First-principles data

Q: What does GFN1-xTB (tight binding) give for PtCu15 [P-6m2]?
A: The volume per atom is 14 Å³ per atom.